Relaxed structures from a DFT study of these cases:
- MoO2Cl2 adsorbed on a full inhibitor layer of acetic acid (bound by AcOH → C2H3O2* + ½ H2; 7.2 per nm²) on bare Pt(111)
- the reaction MoO2Cl2 → MoO2Cl* + Cl* at a full inhibitor layer of acetic acid (bound by AcOH → C2H3O2* + ½ H2; 7.2 per nm²) on bare Pt(111)
- the reaction [C2H3O2]* + MoO2Cl2 → Cl* + [C2H3O2]MoO2Cl* at a full inhibitor layer of acetic acid (bound by AcOH → C2H3O2* + ½ H2; 7.2 per nm²) on bare Pt(111)
- MoO2Cl2 adsorbed on a full inhibitor layer of acetic acid (bound by AcOH → C2H3O2* + ½ H2; 7.2 per nm²), less one molecule per cell, on bare Pt(111)
- the reaction MoO2Cl2 → MoO2Cl* + Cl* at a full inhibitor layer of acetic acid (bound by AcOH → C2H3O2* + ½ H2; 7.2 per nm²), less one molecule per cell, on bare Pt(111)

They can include metastable forms and reference structures, such as a clean host or a free molecule. Learned potentials proposed many of the starting structures, and made any amorphous part.

A slab (C22Cl2H33MoO24Pt100), relaxed in r2SCAN+rVV10 with the first 50 atoms held:
182
Lattice="13.878 0 0 -6.939 12.0187 0 0 0 27.5" pbc="T T F"
Pt 0 1.602 6
Pt 2.776 1.602 6
Pt 5.551 1.602 6
Pt 8.327 1.602 6
Pt 11.102 1.602 6
Pt -1.388 4.006 6
Pt 1.388 4.006 6
Pt 4.163 4.006 6
Pt 6.939 4.006 6
Pt 9.715 4.006 6
Pt -2.776 6.41 6
Pt 0 6.41 6
Pt 2.776 6.41 6
Pt 5.551 6.41 6
Pt 8.327 6.41 6
Pt -4.163 8.814 6
Pt -1.388 8.814 6
Pt 1.388 8.814 6
Pt 4.163 8.814 6
Pt 6.939 8.814 6
Pt -5.551 11.217 6
Pt -2.776 11.217 6
Pt 0 11.217 6
Pt 2.776 11.217 6
Pt 5.551 11.217 6
Pt 1.388 0.801 8.266
Pt 4.163 0.801 8.266
Pt 6.939 0.801 8.266
Pt 9.715 0.801 8.266
Pt 12.49 0.801 8.266
Pt 0 3.205 8.266
Pt 2.776 3.205 8.266
Pt 5.551 3.205 8.266
Pt 8.327 3.205 8.266
Pt 11.102 3.205 8.266
Pt -1.388 5.609 8.266
Pt 1.388 5.609 8.266
Pt 4.163 5.609 8.266
Pt 6.939 5.609 8.266
Pt 9.715 5.609 8.266
Pt -2.776 8.012 8.266
Pt 0 8.012 8.266
Pt 2.776 8.012 8.266
Pt 5.551 8.012 8.266
Pt 8.327 8.012 8.266
Pt -4.163 10.416 8.266
Pt -1.388 10.416 8.266
Pt 1.388 10.416 8.266
Pt 4.163 10.416 8.266
Pt 6.939 10.416 8.266
Pt 0.01 0.017 10.485
Pt 5.56 0.02 10.541
Pt 1.441 2.424 10.537
Pt 4.18 2.446 10.53
Pt 12.475 2.41 10.51
Pt 0.015 4.786 10.481
Pt 5.569 4.805 10.534
Pt 8.316 4.821 10.515
Pt 11.074 4.786 10.496
Pt -4.154 7.201 10.495
Pt -1.399 7.24 10.461
Pt 1.357 7.202 10.513
Pt 6.914 7.207 10.51
Pt 0.012 9.639 10.545
Pt 2.774 9.602 10.516
Pt 8.299 9.637 10.482
Pt -2.769 9.651 10.46
Pt 1.432 12.004 10.526
Pt 2.786 0.015 10.557
Pt 6.934 2.392 10.561
Pt 9.693 2.384 10.559
Pt 2.779 4.829 10.587
Pt 4.14 7.216 10.559
Pt 5.557 9.61 10.564
Pt 4.196 12.01 10.557
Pt 0.036 1.646 12.745
Pt -1.398 3.97 12.726
Pt -2.856 6.496 12.705
Pt -0.001 6.473 12.696
Pt -4.186 8.878 12.668
Pt 8.325 1.573 12.836
Pt 11.145 1.625 12.834
Pt 2.784 1.684 12.834
Pt 5.52 1.658 12.829
Pt 6.964 4.02 12.817
Pt 9.705 4.01 12.788
Pt 5.522 6.445 12.805
Pt 8.309 6.46 12.774
Pt 6.96 8.83 12.812
Pt -1.411 8.886 12.75
Pt 1.394 8.86 12.796
Pt 4.202 8.874 12.821
Pt -2.793 11.238 12.816
Pt 2.844 11.225 12.829
Pt -5.521 11.285 12.804
Pt 0.009 11.255 12.801
Pt 5.644 11.281 12.837
Pt 1.348 4.043 12.882
Pt 4.149 4.108 12.853
Pt 2.73 6.48 12.855
Cl -1.491 5.885 14.576
O 1.285 8.612 14.846
O -1.637 8.923 14.828
O 8.193 1.314 14.922
O 10.989 1.512 14.886
O 5.285 1.626 14.901
O 3.018 1.651 14.882
O 7.261 4.031 14.9
O 9.532 4.028 14.868
O 4.309 4.339 14.941
O 5.45 6.298 14.863
O 2.399 6.639 14.948
O 8.412 6.697 14.854
O 7.201 8.608 14.914
O 4.174 9.022 14.881
O -2.737 10.903 14.907
O 3.014 10.97 14.935
O -5.653 11.228 14.877
O 0.133 11.363 14.869
O 1.086 3.967 15.005
O 5.965 11.352 14.952
C 7.64 0.312 15.448
C 4.144 1.616 15.448
C 8.404 4.039 15.436
C 1.732 7.589 15.444
C 7.867 7.677 15.436
C -2.22 9.872 15.418
C 4.903 5.324 15.457
C 3.619 10 15.461
C 7.113 11.234 15.472
O -1.37 2.941 15.654
C 11.611 2.042 15.823
Mo 0.425 3.407 16.512
O 0.834 1.787 16.69
C 7.617 0.256 16.95
C 4.127 1.517 16.945
C 8.426 4.034 16.939
C 1.386 7.522 16.902
C 8.084 7.747 16.925
C -2.299 9.748 16.917
C 4.958 5.397 16.953
H 0.522 6.862 17.007
C 3.713 9.985 16.962
C 7.158 11.048 16.962
H 10.554 0.728 17.084
H 8.696 8.623 17.144
H 4.328 0.476 17.205
C 11.209 1.585 17.191
H -2.23 8.701 17.207
H 6.754 10.061 17.181
H 6.7 0.736 17.293
H 3.157 1.803 17.34
H 8.238 3.012 17.274
H 9.398 4.364 17.303
H 7.633 4.666 17.329
O -0.785 5.104 17.265
H 4.06 5.914 17.292
H 5.832 5.966 17.261
H 8.593 6.854 17.277
H 1.118 8.512 17.265
H 3.976 8.99 17.314
H -3.219 10.2 17.286
H -1.452 10.284 17.349
H 4.497 10.683 17.253
H -5.697 11.131 17.321
H 0.674 11.237 17.278
H 8.469 0.783 17.371
H 4.913 2.142 17.367
H 4.957 4.403 17.393
H 7.13 7.872 17.437
H 2.777 10.315 17.407
H 2.198 7.092 17.483
H 6.549 11.799 17.455
H 10.688 2.396 17.701
H 12.083 1.354 17.795
Cl 2.022 4.269 17.974
C -1.173 4.49 18.311
O -0.79 3.307 18.489
H -2.682 5.919 18.804
C -2.04 5.195 19.304
H 11.253 4.482 19.88
H -1.391 5.74 19.994

A slab (C22H33O22Pt100), relaxed in r2SCAN+rVV10 with the first 50 atoms held:
177
Lattice="13.878 0 0 -6.939 12.0187 0 0 0 25" pbc="T T F"
Pt 0 1.602 6
Pt 2.776 1.602 6
Pt 5.551 1.602 6
Pt 8.327 1.602 6
Pt 11.102 1.602 6
Pt -1.388 4.006 6
Pt 1.388 4.006 6
Pt 4.163 4.006 6
Pt 6.939 4.006 6
Pt 9.715 4.006 6
Pt -2.776 6.41 6
Pt 0 6.41 6
Pt 2.776 6.41 6
Pt 5.551 6.41 6
Pt 8.327 6.41 6
Pt -4.163 8.814 6
Pt -1.388 8.814 6
Pt 1.388 8.814 6
Pt 4.163 8.814 6
Pt 6.939 8.814 6
Pt -5.551 11.217 6
Pt -2.776 11.217 6
Pt 0 11.217 6
Pt 2.776 11.217 6
Pt 5.551 11.217 6
Pt 1.388 0.801 8.266
Pt 4.163 0.801 8.266
Pt 6.939 0.801 8.266
Pt 9.715 0.801 8.266
Pt 12.49 0.801 8.266
Pt 0 3.205 8.266
Pt 2.776 3.205 8.266
Pt 5.551 3.205 8.266
Pt 8.327 3.205 8.266
Pt 11.102 3.205 8.266
Pt -1.388 5.609 8.266
Pt 1.388 5.609 8.266
Pt 4.163 5.609 8.266
Pt 6.939 5.609 8.266
Pt 9.715 5.609 8.266
Pt -2.776 8.012 8.266
Pt 0 8.012 8.266
Pt 2.776 8.012 8.266
Pt 5.551 8.012 8.266
Pt 8.327 8.012 8.266
Pt -4.163 10.416 8.266
Pt -1.388 10.416 8.266
Pt 1.388 10.416 8.266
Pt 4.163 10.416 8.266
Pt 6.939 10.416 8.266
Pt 0.015 0 10.48
Pt 1.444 2.397 10.493
Pt 4.181 2.44 10.526
Pt 12.482 2.397 10.483
Pt -0.037 4.787 10.475
Pt 2.794 4.838 10.517
Pt 5.584 4.801 10.538
Pt 8.325 4.812 10.521
Pt 11.077 4.769 10.534
Pt -1.403 7.245 10.476
Pt 1.379 7.212 10.476
Pt 6.903 7.201 10.527
Pt 9.695 7.197 10.465
Pt -2.76 9.636 10.471
Pt 2.774 9.611 10.524
Pt 8.303 9.625 10.498
Pt 1.42 11.999 10.529
Pt 5.562 0.009 10.554
Pt 11.128 0.008 10.578
Pt 6.933 2.386 10.568
Pt 9.692 2.375 10.578
Pt 4.149 7.227 10.574
Pt 0.016 9.631 10.572
Pt 5.553 9.612 10.569
Pt -4.135 12.01 10.563
Pt 0.033 1.656 12.697
Pt 1.342 4.03 12.735
Pt -2.776 6.416 12.732
Pt -0.067 6.382 12.709
Pt -4.147 8.801 12.673
Pt 5.507 1.615 12.828
Pt 8.338 1.565 12.835
Pt 2.757 1.664 12.816
Pt -1.396 4.02 12.804
Pt 6.942 4.011 12.832
Pt 9.693 4.028 12.816
Pt 4.129 4.073 12.813
Pt 2.668 6.428 12.817
Pt 5.515 6.421 12.825
Pt 8.347 6.444 12.785
Pt -1.414 8.78 12.797
Pt 1.348 8.797 12.815
Pt 4.171 8.826 12.833
Pt 6.963 8.803 12.816
Pt -5.518 11.241 12.795
Pt -2.782 11.177 12.834
Pt 0.01 11.209 12.828
Pt 2.838 11.204 12.823
Pt 5.634 11.265 12.822
Pt 11.15 1.632 12.86
O 8.214 1.323 14.893
O 5.234 1.615 14.894
O 2.964 1.656 14.88
O 11.349 1.882 14.927
O -1.404 3.855 14.856
O 7.211 4.02 14.905
O 9.478 4.034 14.86
O 4.194 4.311 14.887
O 5.34 6.268 14.889
O 2.321 6.513 14.897
O 8.348 6.697 14.857
O 1.275 8.521 14.875
O 7.176 8.633 14.89
O -1.641 8.852 14.854
O 4.127 9.038 14.894
O -2.759 10.827 14.907
O 3.013 11.014 14.893
O -5.684 11.312 14.86
O 0.134 11.382 14.891
O 5.929 11.354 14.902
C 7.654 0.337 15.448
C 4.094 1.642 15.441
C 8.356 4.028 15.445
C 4.717 5.317 15.442
C 1.657 7.449 15.435
C 7.786 7.669 15.439
C -2.271 9.783 15.432
C 3.604 10.046 15.449
C 7.074 11.376 15.437
C 11.899 2.896 15.453
C 7.676 0.337 16.948
C 4.088 1.641 16.942
C 11.904 3.002 16.946
C 8.43 4.015 16.938
C 4.596 5.388 16.936
H 0.358 6.621 16.897
C 1.247 7.263 16.86
C 7.857 7.661 16.935
C -2.469 9.589 16.906
C 3.672 10.095 16.947
C 7.105 11.528 16.931
H -2.834 8.573 17.08
H -0.26 0.481 17.189
H 8.886 3.07 17.241
H 11.473 3.97 17.222
H 8.698 0.504 17.288
H 4.337 0.634 17.283
H 7.06 1.164 17.304
H 3.109 1.924 17.321
H 4.853 2.326 17.309
H -0.941 3.027 17.298
H 3.717 4.838 17.266
H 9.089 4.823 17.271
H 4.542 6.429 17.25
H 7.076 6.989 17.3
H 8.825 7.268 17.264
H 0.977 8.216 17.31
H 7.674 8.658 17.33
H 4.347 9.328 17.322
H -3.164 10.328 17.301
H 4.005 11.086 17.252
H 0.355 11.416 17.337
H -5.751 11.465 17.298
H 11.363 2.172 17.395
H 7.44 4.096 17.379
H 5.486 4.936 17.38
H 2.031 6.77 17.432
H -1.504 9.673 17.411
H 2.672 9.93 17.351
H 6.486 10.759 17.39
O -3.229 6.23 17.657
O -1.152 5.927 18.403
C -2.319 6.359 18.525
H -3.226 8.008 19.588
C -2.692 7.083 19.816
H -3.376 6.455 20.391
H -1.813 7.298 20.422

A slab (C22Cl2H33MoO24Pt100), relaxed in r2SCAN+rVV10 with the first 50 atoms held:
182
Lattice="13.878 0 0 -6.939 12.0187 0 0 0 27.5" pbc="T T F"
Pt 0 1.602 6
Pt 2.776 1.602 6
Pt 5.551 1.602 6
Pt 8.327 1.602 6
Pt 11.102 1.602 6
Pt -1.388 4.006 6
Pt 1.388 4.006 6
Pt 4.163 4.006 6
Pt 6.939 4.006 6
Pt 9.715 4.006 6
Pt -2.776 6.41 6
Pt 0 6.41 6
Pt 2.776 6.41 6
Pt 5.551 6.41 6
Pt 8.327 6.41 6
Pt -4.163 8.814 6
Pt -1.388 8.814 6
Pt 1.388 8.814 6
Pt 4.163 8.814 6
Pt 6.939 8.814 6
Pt -5.551 11.217 6
Pt -2.776 11.217 6
Pt 0 11.217 6
Pt 2.776 11.217 6
Pt 5.551 11.217 6
Pt 1.388 0.801 8.266
Pt 4.163 0.801 8.266
Pt 6.939 0.801 8.266
Pt 9.715 0.801 8.266
Pt 12.49 0.801 8.266
Pt 0 3.205 8.266
Pt 2.776 3.205 8.266
Pt 5.551 3.205 8.266
Pt 8.327 3.205 8.266
Pt 11.102 3.205 8.266
Pt -1.388 5.609 8.266
Pt 1.388 5.609 8.266
Pt 4.163 5.609 8.266
Pt 6.939 5.609 8.266
Pt 9.715 5.609 8.266
Pt -2.776 8.012 8.266
Pt 0 8.012 8.266
Pt 2.776 8.012 8.266
Pt 5.551 8.012 8.266
Pt 8.327 8.012 8.266
Pt -4.163 10.416 8.266
Pt -1.388 10.416 8.266
Pt 1.388 10.416 8.266
Pt 4.163 10.416 8.266
Pt 6.939 10.416 8.266
Pt 0.035 0.017 10.478
Pt 5.553 0.017 10.544
Pt 11.104 0.016 10.484
Pt -1.386 2.408 10.479
Pt 1.404 2.437 10.509
Pt 4.163 2.44 10.548
Pt 6.936 2.392 10.546
Pt 9.695 2.4 10.545
Pt 5.551 4.798 10.519
Pt 8.315 4.825 10.508
Pt 11.085 4.8 10.545
Pt -1.408 7.239 10.514
Pt 1.33 7.191 10.522
Pt 4.117 7.21 10.538
Pt 6.908 7.199 10.499
Pt 9.72 7.199 10.501
Pt -2.771 9.641 10.474
Pt 2.759 9.595 10.499
Pt 5.552 9.59 10.51
Pt 8.298 9.634 10.486
Pt 1.41 12 10.519
Pt 2.793 0.006 10.551
Pt -0.028 4.797 10.59
Pt 2.745 4.822 10.589
Pt 0.002 9.623 10.563
Pt -4.196 8.869 12.68
Pt 5.589 11.242 12.7
Pt -0.01 1.602 12.761
Pt 5.423 1.641 12.825
Pt 8.276 1.571 12.809
Pt 11.114 1.562 12.772
Pt 2.706 1.657 12.821
Pt -1.464 3.949 12.812
Pt 6.897 4.019 12.79
Pt 9.628 3.992 12.784
Pt -2.845 6.439 12.797
Pt -0.132 6.397 12.822
Pt 2.646 6.446 12.82
Pt 5.492 6.43 12.759
Pt 8.302 6.474 12.766
Pt 1.321 8.839 12.81
Pt 4.16 8.838 12.783
Pt 6.928 8.845 12.789
Pt -1.46 8.886 12.802
Pt 2.815 11.202 12.775
Pt -5.583 11.289 12.838
Pt -2.856 11.258 12.825
Pt -0.026 11.26 12.805
Pt 1.313 3.979 12.94
Pt 4.096 4.079 12.861
O 11.229 1.676 14.835
O 9.406 4.021 14.849
O 5.392 6.376 14.805
O 8.285 6.686 14.84
O 8.334 1.273 14.891
O 5.578 1.68 14.864
O -1.692 3.729 14.86
O 7.143 4.032 14.876
O 4.306 4.397 14.939
O -2.68 6.413 14.863
O -0.414 6.419 14.886
O 2.515 6.681 14.88
O 1.388 8.645 14.885
O 7.075 8.599 14.877
O -1.634 9.065 14.89
O 4.261 9.082 14.856
O -5.666 10.983 14.902
O -2.732 11.047 14.902
O 3.168 11.062 14.867
O 0.224 11.351 14.865
C 7.851 0.236 15.422
C 11.629 2.733 15.401
Cl 1.259 3.885 15.363
C 8.28 4.037 15.418
C 4.814 5.438 15.428
C -1.553 6.388 15.431
C 1.903 7.632 15.438
C 7.68 7.638 15.413
C 3.817 10.128 15.408
C -2.185 10.052 15.452
O 3.474 1.881 15.576
O 0.882 0.979 15.794
C 4.727 1.852 15.771
C -5.988 11.728 15.856
C 8.116 0.019 16.886
C 11.433 2.821 16.874
C 8.313 4.04 16.92
C 4.74 5.624 16.913
C -1.552 6.311 16.929
C 1.805 7.551 16.934
C 7.747 7.621 16.916
H 6.903 10.178 16.874
C 4.109 10.274 16.878
H 6.388 2.218 17.023
C -2.201 10.029 16.956
C 5.331 2.009 17.136
Mo 2.073 2.152 17.137
H 10.911 3.747 17.094
C -6.327 11.01 17.132
H 1.239 10.967 17.066
H 4.551 11.255 17.055
H 9.045 0.508 17.169
H 10.875 1.965 17.245
H -0.968 5.441 17.233
H 1.487 6.546 17.212
H 4.998 6.65 17.165
H 8.641 8.169 17.224
H 4.785 9.488 17.206
H 8.595 3.043 17.262
H 7.341 4.297 17.329
H 9.068 4.743 17.268
H 3.743 5.366 17.258
H -2.57 6.239 17.309
H 7.825 6.6 17.277
H -1.07 7.202 17.331
H 6.878 8.108 17.348
H 1.105 8.296 17.309
H -2.675 9.107 17.295
H -1.169 10.022 17.312
H -1.473 2.86 17.357
H 5.436 4.945 17.405
H 2.79 7.724 17.368
H 3.184 10.216 17.448
H -2.735 10.891 17.351
H 7.3 0.418 17.485
H -5.409 10.612 17.566
H 5.179 1.089 17.702
H 4.838 2.803 17.69
O 2.799 0.799 17.858
O 2.824 3.49 17.857
H 7.084 11.678 17.851
Cl 0.265 2.263 18.643

A slab (C22Cl2H33MoO24Pt100), relaxed in r2SCAN+rVV10 with the first 50 atoms held:
182
Lattice="13.878 0 0 -6.939 12.0187 0 0 0 27.5" pbc="T T F"
Pt 0 1.602 6
Pt 2.776 1.602 6
Pt 5.551 1.602 6
Pt 8.327 1.602 6
Pt 11.102 1.602 6
Pt -1.388 4.006 6
Pt 1.388 4.006 6
Pt 4.163 4.006 6
Pt 6.939 4.006 6
Pt 9.715 4.006 6
Pt -2.776 6.41 6
Pt 0 6.41 6
Pt 2.776 6.41 6
Pt 5.551 6.41 6
Pt 8.327 6.41 6
Pt -4.163 8.814 6
Pt -1.388 8.814 6
Pt 1.388 8.814 6
Pt 4.163 8.814 6
Pt 6.939 8.814 6
Pt -5.551 11.217 6
Pt -2.776 11.217 6
Pt 0 11.217 6
Pt 2.776 11.217 6
Pt 5.551 11.217 6
Pt 1.388 0.801 8.266
Pt 4.163 0.801 8.266
Pt 6.939 0.801 8.266
Pt 9.715 0.801 8.266
Pt 12.49 0.801 8.266
Pt 0 3.205 8.266
Pt 2.776 3.205 8.266
Pt 5.551 3.205 8.266
Pt 8.327 3.205 8.266
Pt 11.102 3.205 8.266
Pt -1.388 5.609 8.266
Pt 1.388 5.609 8.266
Pt 4.163 5.609 8.266
Pt 6.939 5.609 8.266
Pt 9.715 5.609 8.266
Pt -2.776 8.012 8.266
Pt 0 8.012 8.266
Pt 2.776 8.012 8.266
Pt 5.551 8.012 8.266
Pt 8.327 8.012 8.266
Pt -4.163 10.416 8.266
Pt -1.388 10.416 8.266
Pt 1.388 10.416 8.266
Pt 4.163 10.416 8.266
Pt 6.939 10.416 8.266
Pt 11.091 0.024 10.484
Pt 1.402 2.427 10.479
Pt 12.475 2.409 10.471
Pt 5.547 4.793 10.534
Pt 8.304 4.826 10.522
Pt 11.079 4.798 10.542
Pt -1.406 7.233 10.513
Pt 1.334 7.188 10.523
Pt 4.116 7.205 10.55
Pt 6.901 7.189 10.51
Pt 9.716 7.188 10.502
Pt -2.766 9.634 10.47
Pt 2.757 9.596 10.502
Pt 5.542 9.579 10.505
Pt 8.297 9.617 10.475
Pt -6.909 12.015 10.468
Pt -4.135 12.012 10.533
Pt 1.406 12.004 10.527
Pt 5.562 0.022 10.551
Pt 4.171 2.434 10.562
Pt 6.929 2.395 10.573
Pt 9.679 2.406 10.551
Pt -0.027 4.794 10.587
Pt 2.749 4.816 10.593
Pt 0.005 9.624 10.564
Pt -0.03 1.587 12.701
Pt -4.194 8.849 12.669
Pt 5.548 11.232 12.682
Pt 2.681 1.606 12.78
Pt 8.241 1.577 12.832
Pt 11.081 1.574 12.785
Pt -1.477 3.949 12.807
Pt 6.886 4.005 12.831
Pt 9.609 3.99 12.788
Pt -2.858 6.43 12.797
Pt -0.135 6.371 12.822
Pt 2.645 6.412 12.829
Pt 5.485 6.414 12.788
Pt 8.279 6.479 12.795
Pt 1.324 8.814 12.812
Pt 4.134 8.818 12.794
Pt 6.897 8.838 12.777
Pt -1.447 8.859 12.793
Pt -5.617 11.232 12.802
Pt -2.848 11.23 12.807
Pt 2.795 11.202 12.783
Pt -0.018 11.251 12.815
Pt 5.382 1.621 12.89
Pt 1.313 3.952 12.906
Pt 4.096 4.049 12.88
O 9.442 4.081 14.842
O 5.36 6.346 14.839
O 7.089 8.736 14.849
O 8.298 1.305 14.908
O 11.173 1.732 14.863
O -1.663 3.741 14.871
O 7.18 4.099 14.929
O 4.292 4.349 14.95
O -2.681 6.41 14.862
O -0.413 6.376 14.885
O 2.485 6.637 14.887
O 8.279 6.808 14.886
O 1.381 8.616 14.887
O -1.591 9.018 14.868
O 4.239 9.08 14.867
O -2.623 11.031 14.865
O -5.305 11.084 14.901
O 3.169 11.073 14.872
O 0.225 11.361 14.877
O 5.487 1.723 15.007
H 6.049 11.756 15.076
Cl 1.337 3.591 15.203
H -0.116 1.312 15.299
C 7.809 0.272 15.442
C 11.661 2.753 15.426
C 8.33 4.157 15.437
C 4.775 5.401 15.446
C -1.554 6.373 15.428
C 1.874 7.592 15.441
C 7.728 7.811 15.421
C -2.102 10.034 15.424
C 3.819 10.138 15.414
C 13.637 0.314 15.742
C -5.833 11.724 15.824
C 4.835 1.789 16.065
O 3.602 1.45 16.19
H 13.207 0.429 16.734
C 8.016 0.081 16.917
C 11.627 2.784 16.924
C 8.439 4.325 16.927
C 4.657 5.584 16.93
C -1.558 6.328 16.927
C 1.737 7.495 16.933
C 7.843 7.944 16.915
C -2.109 10.025 16.926
C 4.148 10.291 16.876
O -5.181 11.86 16.931
H 6.593 2.534 16.994
H 9.249 5.021 17.136
H 4.608 6.65 17.146
H 5.134 9.869 17.069
H 1.631 11.173 17.053
H 1.405 6.488 17.186
H 8.102 8.972 17.169
H 4.118 11.34 17.162
H 8.57 0.911 17.35
H 11.079 1.93 17.316
C 5.587 2.255 17.278
H -1.228 2.769 17.305
H 11.165 3.712 17.25
H 3.782 5.06 17.308
H -0.918 5.51 17.261
H -2.571 6.2 17.303
H -1.148 7.262 17.308
H 8.587 7.257 17.31
H 1.036 8.241 17.299
H -2.818 9.266 17.268
H -1.118 9.754 17.29
H -2.418 10.99 17.32
H 8.688 3.364 17.38
H 7.509 4.693 17.351
H 5.548 5.184 17.414
H 2.71 7.647 17.399
H 6.871 7.719 17.359
H 0.116 11.986 17.415
H 3.418 9.743 17.475
H 5.059 3.1 17.717
Mo 2.491 1.461 17.931
H 5.601 1.476 18.041
O 2.684 3.136 18.091
O 3.552 0.756 19.031
Cl 0.434 1.42 19.053
